formula & symmetry & system & functional & remark & result \\
\hline
otherwise H-passivated Si(001)-(2×1) surface & - & band of the C-C stretch of CH bonded to C and Si (one mode per cell) at the reacting site after the step C2H2(g) → C2H2* (at the two atoms of one dimer (bare Si and bare Si)), 2.4 nm² supercell & DFT (PBEsol) & the product may have lower forms & harmonic wavenumber 1466 cm-1 \\
bare β-Si3N4(0001) & - & band of the antisymmetric deformation of CH3 bonded to N (the lower in wavenumber of 2 such; one mode per cell) at the reacting site after the step Hf(NEtMe)4 → Hf(NEtMe)3* + NEtMe*, 1.5 nm² cell & rev-vdW-DF2 & such values missed their lab check in r2SCAN+rVV10; the product may have lower forms & harmonic wavenumber 1362 cm-1 \\
gaseous SiCl2Br⁻ & - & singlet, anion of: bromodichlorosilyl radical & ωB97X-D3(BJ) & - & harmonic frequency ω_1 (of 6 modes, lowest first) 126 cm-1; harmonic frequency ω_2 (of 6 modes, lowest first) 132 cm-1; harmonic frequency ω_3 (of 6 modes, lowest first) 193 cm-1; harmonic frequency ω_4 (of 6 modes, lowest first) 334 cm-1; harmonic frequency ω_5 (of 6 modes, lowest first) 406 cm-1; harmonic frequency ω_6 (of 6 modes, lowest first) 439 cm-1 \\
GaN & - & silicon-hydrogen pair ($\mathrm{Si_{Ga}}$–$\mathrm{H_{i}}$), charge 0, Cs symmetry, local vibrational mode: the highest of 11, mainly a stretch of Si-H & PBEsol at r2SCAN's lattice & - & harmonic wavenumber 1701 cm-1 \\
α-cristobalite SiO$_2$(101) with a single-silanol density of 4.9 nm⁻² & - & band of the bend of OH bonded to Si (mixed with the Si-O stretch of OH bonded to Si; 3 modes per cell) at the reacting site after the step O-H* + HfCl4 → O-HfCl3* + HCl, 1.6 nm² supercell & r2SCAN+rVV10 & such values missed their lab check in r2SCAN+rVV10; the product may have lower forms; less sure, as it couples to atoms that were held & intensity-weighted centroid of the harmonic frequencies 877 cm-1; harmonic band position after H → D exchange 724 cm-1 \\
hydroxylated α-Al$_2$O$_3$(0001) slab bearing 15.3 bridging OH per square nanometer of surface & - & band of the Al-O stretch of OH bonded to two Al and Hf (mixed with the skeletal bend at Al bonded to six O; the higher in wavenumber of 2 such; one mode per cell) at the reacting site after the step O-H* + O-HfCl3* → (O)2HfCl2* + HCl (earlier: HfCl4 binds at O-H and loses Cl as HCl), 1.4 nm² supercell & DFT (PBEsol) & such values missed their lab check in r2SCAN+rVV10; the product may have lower forms; less sure, as it couples to atoms that were held & harmonic wavenumber 676 cm-1 \\
gaseous AlH2Br & - & name: bromodihydridoaluminium & ωB97X-D3(BJ) & - & harmonic frequency ω_1 (of 6 modes, lowest first) 427 cm-1; harmonic frequency ω_2 (of 6 modes, lowest first) 502 cm-1; harmonic frequency ω_3 (of 6 modes, lowest first) 604 cm-1; harmonic frequency ω_4 (of 6 modes, lowest first) 787 cm-1; harmonic frequency ω_5 (of 6 modes, lowest first) 1986 cm-1; harmonic frequency ω_6 (of 6 modes, lowest first) 1997 cm-1 \\
amorphous HfO2 with 6.7 OH per nm² & - & band of the bend of OH bonded to two Hf (the 5th highest in wavenumber of 5 such; one mode per cell), 1.2 nm² cell & rev-vdW-DF2 & such values missed their lab check in r2SCAN+rVV10; one small patch, and a learned potential made the glass & harmonic wavenumber 646 cm-1 \\
GaAs & - & nitrogen-on-arsenic substitution ($\mathrm{N_{As}}$), charge 0, Td symmetry, local vibrational mode: the only one, 3-fold degenerate & r2SCAN meta-GGA & - & harmonic wavenumber 448 cm-1; harmonic vibrational frequency (64-site supercell, single k-point) 451 cm-1; harmonic vibrational frequency with the defect's ¹⁴N replaced by ¹⁵N 434 cm-1 \\
BN & F-43m, No. 216 & carbon-hydrogen pair ($\mathrm{C_{B}}$–$\mathrm{H_{i}}$), charge +1, C3v symmetry, local vibrational mode: the only one, mainly a stretch of N-H & HSE06 at r2SCAN's lattice & rough, as the stretch pulls hard on its neighbours & harmonic vibrational frequency (96-site supercell, single k-point) 2827 cm-1 \\
4H-SiC & - & carbon-carbon pair ($\mathrm{C_{i}}$–$\mathrm{C_{i}}$), 4H polytype, charge 0, Cs symmetry, local vibrational mode: the highest of 7, shared by the defect's C and C & PBEsol at r2SCAN's lattice & - & harmonic wavenumber 1583 cm-1 \\
gaseous CoF2 & - & name: cobalt difluoride & ωB97X-D3(BJ) & - & harmonic frequency ω_1 (of 4 modes, lowest first) 163 cm-1; harmonic frequency ω_2 (of 4 modes, lowest first) 164 cm-1; harmonic frequency ω_3 (of 4 modes, lowest first) 599 cm-1; harmonic frequency ω_4 (of 4 modes, lowest first) 753 cm-1 \\
ordered Hf$_{0.5}$Zr$_{0.5}$O$_2$ & Pc, No. 7 & carbon-silicon pair ($\mathrm{C_{O}}$–$\mathrm{Si_{Hf}}$), polar orthorhombic phase, Hf and Zr in alternate (001) planes, charge +4, at a 4-fold site of O, C1 symmetry, local vibrational mode: the 3rd highest of 5, mainly a stretch of O-Si & PBEsol at r2SCAN's lattice & its lab check passed, but had no case like this & harmonic wavenumber 873 cm-1 \\
otherwise hydrogen-covered germanium (110) face & - & band of the Ge-H stretch of GeH bonded to three Ge (one mode per cell) at the reacting site after the step GeH3* → GeH* + H2(g) (at two bonded surface atoms (Ge-GeH3 and Ge-H)), 1.4 nm² supercell & rev-vdW-DF2 & the product may have lower forms & harmonic wavenumber 1975 cm-1 \\
gaseous HOBr⁻ & - & doublet, in loosely held pieces, anion of: hypobromous acid & ωB97X-D3(BJ) & - & harmonic frequency ω_1 (of 4 modes, lowest first) 180 cm-1; harmonic frequency ω_2 (of 4 modes, lowest first) 502 cm-1; harmonic frequency ω_3 (of 4 modes, lowest first) 509 cm-1; harmonic frequency ω_4 (of 4 modes, lowest first) 3256 cm-1 \\
diamond (C) & - & aluminum-hydrogen pair ($\mathrm{Al_{C}}$–$\mathrm{H_{i}}$), charge 0, Cs symmetry, local vibrational mode: the 2nd highest of 2 & PBEsol at r2SCAN's lattice & - & harmonic wavenumber 2055 cm-1 \\
gaseous Sb(SH) & - & name: (sulfanyl)antimony & ωB97X-D3(BJ) & - & harmonic frequency ω_1 (of 3 modes, lowest first) 378 cm-1; harmonic frequency ω_2 (of 3 modes, lowest first) 673 cm-1; harmonic frequency ω_3 (of 3 modes, lowest first) 2743 cm-1 \\
2H-WSe2 & P63/mmc & N on Se's site next to interstitial H, 2H polytype, at the measured lattice, charge 0, C3v symmetry, local vibrational mode: the highest of 5, mainly a stretch of N-H & DFT (PBEsol) & - & harmonic wavenumber 3362 cm-1 \\
gaseous WCl(OH)⁺ & - & quartet, cation of: chloro(hydroxo)tungsten & ωB97X-D3(BJ) & - & harmonic frequency ω_1 (of 6 modes, lowest first) 80 cm-1; harmonic frequency ω_2 (of 6 modes, lowest first) 476 cm-1; harmonic frequency ω_3 (of 6 modes, lowest first) 586 cm-1; harmonic frequency ω_4 (of 6 modes, lowest first) 598 cm-1; harmonic frequency ω_5 (of 6 modes, lowest first) 861 cm-1; harmonic frequency ω_6 (of 6 modes, lowest first) 3815 cm-1 \\
hydroxylated wurtzite ZnO(0001) (5.6 bridging OH/nm²) & - & band of the Si-O stretch of O bonded to Si and two Zn (one mode per cell) at the reacting site after the step O-H* + SiMe3(NMe2) → O-SiMe3* + HNMe2, 1.1 nm² supercell & r2SCAN+rVV10 & such values missed their lab check in r2SCAN+rVV10; the slab has an unscreened polarization field; the product may have lower forms & harmonic wavenumber 942 cm-1; harmonic band position after H → D exchange 923 cm-1 \\
monoclinic ZrO$_2$ & - & calcium-hydrogen pair ($\mathrm{Ca_{Zr}}$–$\mathrm{H_{i}}$), charge -1, C1 symmetry, local vibrational mode: the 2nd highest of 2, a bend or wag of H across its bond to O & RPBE at r2SCAN's lattice & - & harmonic wavenumber 1209 cm-1 \\
pristine Ru(0001) & - & band of the bend of CH bonded to two C and Ru (mixed with the C-C stretch of CH bonded to two C and Ru; the highest in wavenumber of 7 such; one mode per cell) at the reacting site after the step aniline → NHPh* + H* (aniline dissociates at a bond to H), 1.0 nm² supercell & rev-vdW-DF2 & such values missed their lab check in r2SCAN+rVV10; the product may have lower forms & harmonic wavenumber 1378 cm-1 \\
hydroxylated tetragonal SrTiO3(001), SrO-ended, with 3.3 OH that bridge two Sr and 3.3 lattice OH per nm² & - & band of the O-H stretch of hydrogen-bonded OH bonded to two Sr and Ti (4 modes per cell), 1.2 nm² supercell & r2SCAN+rVV10 & such values missed their lab check in r2SCAN+rVV10; the real surface's full reconstruction is left out & intensity-weighted centroid of the harmonic frequencies 2787 cm-1; harmonic band position after H → D exchange 2041 cm-1 \\